First-principles data

Zn$_3$HgTe$_4$ (P$\bar{4}$3m)
functional: MACE-MPA-0 (machine-learned potential)
highest zone-centre vibration of the computed cell: 157.6 cm⁻¹
energy of mixing from HgTe and ZnTe in the F-43m structure: 13.73 meV/atom

Ti$_2$Pt$_2$SiGe (P$\bar{4}$m2)
functional: PBEsol
highest zone-centre vibration of the computed cell: 355.8 cm⁻¹
energy of mixing from TiPtGe and TiPtSi in the F-43m structure: -1.233 meV/atom

Ga$_6$Te$_2$SeS$_3$, ultrathin sheet
functional: MACE-MPA-0 (machine-learned potential)
highest zone-centre vibration of the computed cell: 282.4 cm⁻¹

Cd$_2$TeSe (P$\bar{4}$m2)
functional: LDA
highest zone-centre vibration of the computed cell: 191.2 cm⁻¹
energy of mixing from CdTe and CdSe in the F-43m structure: 13.68 meV/atom

Ge$_2$BiSbS$_5$ (Cm)
functional: PET-OMat-S (machine-learned potential)
highest zone-centre vibration of the computed cell: 280.5 cm⁻¹

Nb$_3$O$_8$ (Cmmm)
functional: PET-OMat-S (machine-learned potential)
highest zone-centre vibration of the computed cell: 764.7 cm⁻¹

CsAuI$_2$Cl (I4/mmm)
functional: MACE-MPA-0 (machine-learned potential)
highest zone-centre vibration of the computed cell: 324.9 cm⁻¹

perovskite barium tin oxide
functional: LDA
highest zone-centre vibration of the computed cell: 760.4 cm⁻¹

RbK2AuO (P4/mmm)
functional: PBE
highest zone-centre vibration of the computed cell: 196.6 cm⁻¹

AlN (Fm-3m)
functional: r2SCAN
highest zone-centre vibration of the computed cell: 740.6 cm⁻¹

CsTlO (P$\bar{1}$)
functional: r2SCAN
highest zone-centre vibration of the computed cell: 371.1 cm⁻¹

PtSeS, ultrathin sheet
functional: PBE
highest zone-centre vibration of the computed cell: 328.6 cm⁻¹

In$_3$GaPSbAs$_2$ (Pm)
functional: PBEsol
highest zone-centre vibration of the computed cell: 308.7 cm⁻¹
energy of mixing from In3GaPAs3 and In3GaPSb3 in the Pmm2 structure: 12.84 meV/atom

Al$_2$BN$_3$, ultrathin sheet
functional: revPBE+D3(BJ)
highest zone-centre vibration of the computed cell: 1126 cm⁻¹

CsCdI2Br (P4/mmm)
functional: MACE-MPA-0 (machine-learned potential)
highest zone-centre vibration of the computed cell: 141.0 cm⁻¹

CoRu3Si8 (Pm-3m)
functional: MACE-MPA-0 (machine-learned potential)
highest zone-centre vibration of the computed cell: 352.2 cm⁻¹